First-principles data

## AlRh [Pm-3m], freestanding (100) thin film (t = 0.45 nm), 3-layer slab, Al-terminated on both sides
RPBE on rescaled r²SCAN geometries results
remark: not checked against measurements; the relaxation wasn't fully converged
excess energy over the bulk crystal (0 K, surplus atoms referred to Al metal): 0.533 eV/atom
excess energy per nominal surface area (0 K, surplus atoms referred to Al metal): 1.41 J/m²

## Al2Cu [I4/mcm], isolated [001] wire in vacuum, 0.83 nm in diameter,, Al12Cu6 per period, 18 atoms in total
r2SCAN results
remark: not checked against measurements
excess energy over the bulk crystal (0 K): 0.639 eV/atom
excess energy per nominal surface area (0 K): 1.48 J/m²

## Si2Ti [Fddd], isolated [100] wire in vacuum, 0.47 nm in diameter,, axes chosen so that a < b < c, 6-atom Ti2Si4 repeat unit
PBEsol on rescaled r²SCAN geometries results
remark: not checked against measurements; partly reconstructed from the ideal cut
excess energy over the bulk crystal (0 K): 1.504 eV/atom
excess energy per nominal surface area (0 K): 2.05 J/m²

## NbAs [I41md], free-standing 1.21 nm thick (100) film, 7 atomic layers
RPBE on rescaled r²SCAN geometries results
remark: not checked against measurements
excess energy over the bulk crystal (0 K): 0.375 eV/atom
excess energy per nominal surface area (0 K): 2.03 J/m²

## NiSi2 [Fm-3m], isolated [100] wire in vacuum, 0.61 nm in diameter,, Ni4Si8 per period, 12 atoms in total
PBEsol on rescaled r²SCAN geometries results
remark: not checked against measurements; partly reconstructed from the ideal cut; run without spin, though it may be magnetic
excess energy over the bulk crystal (0 K): 0.912 eV/atom
excess energy per nominal surface area (0 K): 1.70 J/m²

## Au [Fm-3m], isolated [110] wire in vacuum, 0.73 nm in diameter,, 7 atoms per period
PBEsol on rescaled r²SCAN geometries results
remark: not checked against measurements
excess energy over the bulk crystal (0 K): 0.767 eV/atom
excess energy per nominal surface area (0 K): 1.31 J/m²

## CW [P-6m2], freestanding (10-10) thin film (t = 1.26 nm), C-terminated upper face, dissimilar lower face, 10 atomic layers
RPBE on rescaled r²SCAN geometries results
remark: not checked against measurements
excess energy over the bulk crystal (0 K): 0.358 eV/atom
excess energy per nominal surface area (0 K): 3.42 J/m²

## AlNi [Pm-3m], isolated [110] wire in vacuum, 0.86 nm in diameter,, Al10Ni10 per period, 20 atoms in total
PBEsol on rescaled r²SCAN geometries results
remark: not checked against measurements
excess energy over the bulk crystal (0 K): 0.817 eV/atom
excess energy per nominal surface area (0 K): 2.40 J/m²

## SiTi [Pnma], freestanding (001) thin film (t = 0.75 nm), 12 atomic layers, both surfaces Si/Ti-terminated and cleaved 1.13 Å above the next Si/Ti layer
r2SCAN results
remark: not checked against measurements
excess energy over the bulk crystal (0 K): 0.487 eV/atom
excess energy per nominal surface area (0 K): 1.98 J/m²

## Os [P63/mmc], isolated [0001] wire in vacuum, 1.5 nm in diameter,, 54 atoms per period
PBEsol on rescaled r²SCAN geometries results
remark: not checked against measurements
excess energy over the bulk crystal (0 K): 1.003 eV/atom
excess energy per nominal surface area (0 K): 4.31 J/m²

## Co [P63/mmc], isolated [10-10] wire in vacuum, 0.93 nm in diameter,, 28 atoms per period
r²SCAN on rescaled PBEsol geometries results
remark: not checked against measurements
excess energy over the bulk crystal (0 K): 0.763 eV/atom
excess energy per nominal surface area (0 K): 2.70 J/m²

## Cu [Fm-3m], isolated [111] wire in vacuum, 0.48 nm in diameter,, 10 atoms per period
PBEsol on rescaled r²SCAN geometries results
remark: not checked against measurements; partly reconstructed from the ideal cut
excess energy over the bulk crystal (0 K): 1.168 eV/atom
excess energy per nominal surface area (0 K): 2.00 J/m²

## Ir [Fm-3m], freestanding (100) thin film (t = 1.35 nm), 7-layer slab
r2SCAN results
remark: not checked against measurements
excess energy over the bulk crystal (0 K): 0.415 eV/atom
excess energy per nominal surface area (0 K): 3.14 J/m²

## Nb [Im-3m], isolated [100] wire in vacuum, 0.79 nm in diameter,, 9 atoms per period
PBEsol on rescaled r²SCAN geometries results
remark: not checked against measurements
excess energy over the bulk crystal (0 K): 1.448 eV/atom
excess energy per nominal surface area (0 K): 2.57 J/m²

## CoSi [P213], free-standing 0.81 nm diameter [110] nanowire, 30 atoms per repeat, as Co15Si15
PBEsol on rescaled r²SCAN geometries results
remark: not checked against measurements
excess energy over the bulk crystal (0 K): 0.902 eV/atom
excess energy per nominal surface area (0 K): 2.76 J/m²

## Ta [Im-3m], isolated [100] wire in vacuum, 0.65 nm in diameter,, 6 atoms per period
RPBE on rescaled r²SCAN geometries results
remark: not checked against measurements
excess energy over the bulk crystal (0 K): 1.633 eV/atom
excess energy per nominal surface area (0 K): 2.29 J/m²